Task: estimate the r2SCAN+rVV10//rev-vdW-DF2 result for CH3C on CH3C-precovered Rh(111) (precoverage 6.0 nm⁻²) (1.01 nm² surface supercell) (remark: the same calculation in rev-vdW-DF2 missed its lab check on clean surfaces; the slab's lower magnetic state isn't used).
Answer: E_form using CH4 gas and H2 gas as references 1.30 eV and ΔΔE_ads vs. clean surface (positive = weaker binding) 0.39 eV

Task: estimate the rev-vdW-DF2//r2SCAN+rVV10 result for the reaction Ir(acac)2* + Hacac(g) → Ir(acac)3* + 0.5 H2(g) at the added Ir atom (originally bonded to 3 Ir) on Ir(111) carrying one adatom (surface unit cell of 1.59 nm²) (remark: not checked against measurements; a state may be metastable).
Answer: reaction energy of the ligand's uptake -0.93 eV

Task: estimate the r2SCAN on PBEsol geometries result for randomly distributed C interstitials in Cu (space group Fm-3m, No. 225) (5.8 defects per 100 lattice sites).
Answer: electronic density of states at the Fermi energy, N(EF) 0.30 states/(eV atom)

Task: estimate the r2SCAN+rVV10 result for an unsupported 8-cation-layer HfO2 (100) slab cleaved from the tetragonal P42/nmc phase (orientation given for a 3.6 × 3.6 × 5.2 Å bulk cell, each surface carrying 5 adsorbed H2O per 37 Å²) (remark: the same calculation in HSE06 missed its lab check; it may have no barrier to the lower form; some molecules are loosely bound and turn easily; sensitive to the arrangement of H; only metastable; the k-mesh can miss a band edge).
Answer: ionisation potential from the bulk valence band maximum averaged over the two faces 6.19 eV

Q: What does harmonic transition-state theory on RPBE//rev-vdW-DF2 give for the reaction Ru(tmm)(CO)3* + O* → Ru(CH2C(CH)CH2)(CO)3* + OH* on Ru(0001) precovered with 5.0 O per nm² (1.59 nm² cell, tmm: trimethylenemethane) (remark: may be too fast, as any rise to the separated fragments isn't counted)?
A: The log10(kf/s⁻¹) at 200 °C, per site at unit coverages is -2.2, the log10(kf/s⁻¹) at 300 °C, per site at unit coverages is 0.4 and the log10(kf/s⁻¹) at 400 °C, per site at unit coverages is 2.2.

Q: What does r2SCAN+rVV10 give for the reaction O-H* + SiMe3Cl → O-SiMe3* + HCl (SiMe3Cl = chlorotrimethylsilane) on methylated a-SiO2 slab modeling SiOCH, bearing 2.8 Si-CH3 groups and 1.4 OH groups per nm² (1.45 nm² surface unit cell) (remark: not checked against measurements; one patch of a glass that a learned potential made; the slab may have a lower form)?
A: The ΔE_rxn (separated reactants → adsorbed products) is -0.63 eV, the ΔEr for non-interacting reactants going to non-interacting products is -0.28 eV and the desorption energy E_des of the gas-phase product is 0.35 eV.

Task: estimate the PBEsol Born charges result for the cell's unreacted O-H bonds (1, held in place) around the step O-H* + HfCl4 → O-HfCl3* + HCl on hydroxylated monoclinic ZrO2(-111), with 4.5 bridging OH per nm² (1.3 nm² cell) (remark: not checked against measurements; rough, from few k-points).
Answer: total IR intensity of their stretching modes before the reaction step (electric field normal to the surface) 3 km/mol

Task: estimate the RPBE on r2SCAN geometries result for vacancy-assisted silver migration in Ti (space group P63/mmc, No. 194) (substitutional on the Ti site, paired with V_Ti) (remark: not checked against measurements).
Answer: activation energy for migration within the (001) plane 0.67 eV, upper bound on the barrier to 3D long-range migration, Em 0.82 eV, maximum saddle-point energy of the dopant-moving jumps, with the lowest dopant–vacancy pair as zero 0.67 eV and solute–vacancy binding energy (positive = attractive) 0.15 eV

Task: estimate the DFT (r2SCAN) result for the 24 Ga atoms in amorphous InGaZnO4 (cooled at 270 K/ps) (defect-free, quenched sample 6) (remark: such values missed their lab check; a learned potential made the glass).
Answer: average magnitude of the ⁷¹Ga quadrupole coupling constant C_Q over all Ga atoms 16.5 MHz, mean absolute ⁷¹Ga quadrupolar coupling constant C_Q over the 18 sites coordinated by 4 O atoms 17.4 MHz and mean absolute ⁷¹Ga quadrupolar coupling constant C_Q over the 5 sites coordinated by 5 O atoms 15.5 MHz

Task: estimate the HSE06 ΔSCF on r2SCAN geometries result for an O atom (neighbours Ga at 1.90 Å (which has 4 O), Zn at 1.94 Å (4 O), Zn at 1.98 Å (3 O), Zn at 2.05 Å (3 O); 3.17 Å from the defect) at an O vacancy (charge 0; the missing O was bonded to 4 Zn; nearest metals Zn at 1.5 Å, Zn at 1.8 Å, Zn at 1.9 Å, Zn at 3.2 Å and Zn at 3.3 Å) in amorphous In-Ga-Zn oxide (In:Ga:Zn = 1:1:4) (remark: not checked against measurements; a learned potential made the glass).
Answer: ΔEB(O 1s) with respect to the pristine-film O average 0.45 eV

Task: estimate the CCSD(T)//ωB97X-D3(BJ) result for gaseous SnH2(OH) (name: dihydrido(hydroxo)tin) (remark: not checked against measurements).
Answer: vertical ionisation energy (VIE) 8.34 eV, IP_ad 7.46 eV, VEA 1.44 eV, EA (adiabatic) 2.10 eV and negative-ion vertical detachment energy 2.70 eV

Q: What does B3LYP-D4/C-PCM give for the third transition state in the aqueous cleavage of the Si-O bond of Si(OH)3-OTi(OH)3 (a cluster model of a silicate of Ti) by acid hydrolysis with H3O⁺ (3 further explicit waters, etchant at 1 mol/L, associative path; at this point: Si-O breaks)?
A: The internuclear distance of the scissile Si–O bond to the leaving group is 2.242 Å and the imaginary frequency (absolute value) is 166 cm⁻¹.

Task: estimate the LAK + Boltzmann transport with a constant mean free path result for Hf2Ni2Sn (space group P4/mbm, No. 127) (r2SCAN-optimized geometry) (remark: the same calculation in r2SCAN missed its lab check; so anisotropic that a polycrystal's value can lie far from the mean).
Answer: low-field ordinary Hall constant at 295 K for a field applied along the a direction (positive if hole-like) 0.657 ×10⁻¹⁰ m³/C, 295 K low-field ordinary Hall coefficient (B along c, electrons negative, holes positive) 13.4 ×10⁻¹⁰ m³/C and ordinary Hall coefficient R0 in the weak-field limit at 295 K, averaged over directions (negative for electron-like carriers) 4.89 ×10⁻¹⁰ m³/C

Task: estimate the DFT-LDA result for polar orthorhombic (Pca21) ZrO2 with Be on 9.38% of the cation sites and compensating vacancies on 4.69% of the O sites (stress-free, one quasi-random Zr29Be3O61 cell, single domain, axis 1 the long one and 3 along the polarization as counted from fluorite) (remark: not checked against measurements; the polar phase is strongly distorted; a more distorted form of the stress-free polar phase is lower).
Answer: piezoelectric constant e33 -0.02 C/m², piezoelectric constant e31 0.52 C/m², piezoelectric constant e32 -0.26 C/m², piezoelectric constant e15 0.22 C/m² and piezoelectric constant e24 0.64 C/m²

Task: estimate the r2SCAN+rVV10 result for 1T-HfS2 monolayer, free-standing, with adjacent upper-face and lower-face S vacancies at minimum separation and one Ga atom (at the first-order saddle point of the penetration path).
Answer: distance from the sheet's mid-plane 0.00 Å, Bader partial charge of gallium -0.67 e, closest Ga–Hf distance 2.53 Å and energy penalty for distorting the sheet 1.80 eV

Task: estimate the r2SCAN+rVV10 result for the reaction B-C + HF → B-F + H-C of one molecule with one B-C bond in a-SiBCN (8 at.% H, Si28B24N54C8H10 supercell) (at one 1.61 Å bond taken as typical, where the attacked boron bonds to 2 N and 1 C and the departing carbon to 1 B and 3 Si, making angles of 102°, 110° and 132° with the bond) (remark: not checked against measurements; the glass is a bond-switching model; this glass's gap and easiest reactions may be those of defects).
Answer: energy of the molecular precursor state relative to the gas-phase molecule plus the empty glass -0.73 eV